Formula & Symmetry & Functional & Formation energy [eV/atom] \\
\hline
YCuGeS$_3$ & P2$_1$/m, monoclinic & HSE06 & -1.1 \\